DFT results

SiH2I2* → SiH2I* + I* on Si-terminated IrSi(011) (b < a < c) with 8.9 Cl nm⁻² preadsorbed, surface cell area 1.57 nm² | r2SCAN+rVV10//rev-vdW-DF2 (remark: the same calculation in rev-vdW-DF2 missed its lab check on clean surfaces' barriers; DFT didn't follow the whole path; it binds differently on the clean surface; the clean surface's value is doubtful) | transition-state destabilization relative to the clean surface, both energies referenced to the gas (positive = less stable) 0.72 eV
reaction Cu(hfac)(vtms)* → Cu(vtms)* + hfac* on Al-terminated θ-CuAl2(001) precovered with 1.6 hfac per nm², 1.83 nm² cell, hfac: hexafluoroacetylacetonate, vtms: vinyltrimethylsilane, SiC5H12 | r2SCAN+rVV10//rev-vdW-DF2 (remark: the same calculation in rev-vdW-DF2 missed its lab check on clean surfaces' barriers; the layer rearranges into a higher form than its reference, and a lower one may exist; it binds differently on the clean surface) | transition-state destabilization relative to the clean surface, both energies referenced to the gas (positive = less stable) 1.52 eV
the reaction MoH2Cp2* + H* → MoHCp2* + H2* on Si-terminated tetragonal MoSi2(112) precovered with 7.3 H per nm², 1.65 nm² cell | rev-vdW-DF2 (remark: this method missed its lab check on clean surfaces' barriers; the clean surface's value is doubtful; the clean surface's cell may differ in width) | transition-state destabilization relative to the clean surface, both energies referenced to the gas (positive = less stable) 0.27 eV
reaction Ru(Me-amd)2(CO)2* → Ru(Me-amd)2(CO)* + CO* on Ru(0001) precovered with 5.7 CO per nm², 1.59 nm² cell, Me-amd: N,N'-dimethylacetamidinate | r2SCAN+rVV10//rev-vdW-DF2 (remark: the same calculation in rev-vdW-DF2 missed its lab check on clean surfaces' barriers; the clean surface was searched harder than the layer) | transition-state destabilization relative to the clean surface, both energies referenced to the gas (positive = less stable) 0.33 eV
surface reaction Si3H8(ads) → SiH3SiHSiH3(ads) + H(ads) on Co/Si-terminated CoSi(100) with 13.7 Si adatoms per nm², surface cell area 1.17 nm² | optB88-vdW//rev-vdW-DF2 (remark: the same calculation in rev-vdW-DF2 missed its lab check on clean surfaces' barriers; it binds differently on the clean surface; the clean surface's value is doubtful) | transition-state destabilization relative to the clean surface, both energies referenced to the gas (positive = less stable) 2.68 eV
reaction Ni(dmap)2* → Ni(CH3N(CH3)CH2C(CH3)O)(dmap)* + H* on Ni/Si-terminated NiSi(111) precovered with 2.6 N(CH3)2 per nm², 1.54 nm² cell, dmap: 1-dimethylamino-2-propoxide | RPBE//rev-vdW-DF2 (remark: the layer rearranges into a higher form than its reference, and a lower one may exist; a lower path, on which other bonds change too, may exist; the clean surface was searched harder than the layer) | transition-state destabilization relative to the clean surface, both energies referenced to the gas (positive = less stable) 3.62 eV
surface reaction SiH3N(CH3)2(a) → N(CH3)2(a) + SiH3(a) on Si-terminated TaSi2(10-12) with I preadsorbed at 6.5 atoms nm⁻², surface cell area 1.53 nm² | rev-vdW-DF2 (remark: this method missed its lab check on clean surfaces' barriers; the surface itself rearranges; the layer rearranges into a higher form than its reference, and a lower one may exist; the search may have missed a lower arrangement of the layer; it binds differently on the clean surface) | transition-state destabilization relative to the clean surface, both energies referenced to the gas (positive = less stable) 3.77 eV
reaction Rh(acac)(cod)* → Rh(CH3C(O)CHC(CH2)O)(cod)* + H* on Rh(211) precovered with 1.1 acac per nm², 1.78 nm² cell, acac: acetylacetonate, cod: 1,5-cyclooctadiene | RPBE//rev-vdW-DF2 (remark: the clean surface was searched harder than the layer) | transition-state destabilization relative to the clean surface, both energies referenced to the gas (positive = less stable) 0.43 eV
Si3H8* → SiH3SiH2* + SiH3* on Si-precovered (14.4 nm⁻²) Ru/Si-terminated CsCl-type RuSi(110), surface cell area 0.97 nm² | r2SCAN+rVV10//rev-vdW-DF2 (remark: the same calculation in rev-vdW-DF2 missed its lab check on clean surfaces' barriers; the clean surface was searched harder than the layer; it binds differently on the clean surface) | transition-state destabilization relative to the clean surface, both energies referenced to the gas (positive = less stable) 3.48 eV
the reaction MoO2Br2* → MoO2Br* + Br* on Mo(110) precovered with 10.7 CO per nm², 1.12 nm² cell | RPBE//rev-vdW-DF2 (remark: the saddle has no imaginary mode on a rigid slab) | transition-state destabilization relative to the clean surface, both energies referenced to the gas (positive = less stable) 5.84 eV
HCl* to Cl* + H* step over Si-terminated NbSi2(10-12) pre-covered by F at 13.7 per nm², surface cell area 1.53 nm² | r2SCAN+rVV10//rev-vdW-DF2 (remark: the same calculation in rev-vdW-DF2 missed its lab check on clean surfaces' barriers; the surface itself rearranges; the layer rearranges into a higher form than its reference, and a lower one may exist; may include a further rebuilding of the surface; the clean surface was searched harder than the layer; the clean surface's value is doubtful) | transition-state destabilization relative to the clean surface, both energies referenced to the gas (positive = less stable) 0.27 eV
*CH3CH2I → *C2H5 + *I on CO*-precovered Ir(111), 7.8 CO* nm⁻², surface cell area 1.03 nm² | RPBE//rev-vdW-DF2 (remark: the barrier may be too high, as the path starts above the reactants' lowest state; the layer rearranges into a higher form than its reference, and a lower one may exist; further bonds break past the saddle) | transition-state destabilization relative to the clean surface, both energies referenced to the gas (positive = less stable) 1.89 eV
reaction Si2H6* + Cl* → SiH3SiH2* + HCl* on Ni-terminated δ-Ni2Si(100) (axes b < a < c) precovered with 5.7 Cl per nm², surface cell area 1.05 nm² | rev-vdW-DF2 (remark: this method missed its lab check on clean surfaces' barriers) | transition-state destabilization relative to the clean surface, both energies referenced to the gas (positive = less stable) 2.03 eV
splitting of H2* into 2 H* on CoAl(110) terminated by both Al and Co, with N(CH3)2 precoverage of 3.3 per nm², surface cell area 0.91 nm² | RPBE//rev-vdW-DF2 (remark: the saddle is mainly another motion than the bond's breaking; the clean surface's value is doubtful) | transition-state destabilization relative to the clean surface, both energies referenced to the gas (positive = less stable) 0.07 eV
reaction (Cp)* → cyclo[CCHCHCHCH]* + H* on Si-terminated NiSi2(111) precovered with 15.6 Si per nm², surface cell area 1.15 nm² | RPBE//rev-vdW-DF2 (remark: the barrier may be too high, as the path starts above the reactants' lowest state; the surface itself rearranges) | transition-state destabilization relative to the clean surface, both energies referenced to the gas (positive = less stable) 0.21 eV
dissociation of adsorbed TiCl4 into TiCl3* and Cl* on Al-terminated Al3Ti(110) bearing 3.6 CH3CH(CH2)CH3 per nm², surface cell area 1.4 nm² | RPBE//rev-vdW-DF2 (remark: the layer rearranges into a higher form than its reference, and a lower one may exist; getting through the layer probably has a higher barrier; it binds differently on the clean surface) | transition-state destabilization relative to the clean surface, both energies referenced to the gas (positive = less stable) 3.41 eV